K2TeI6 (R-3) by optB88-vdW → hole mass (harmonic mean over directions) 1.073 m_e, shear modulus (Hill average) 4.60 GPa, Young's modulus (Hill average) 12.41 GPa, elastic constant C11 21.16 GPa, elastic constant C12 11.02 GPa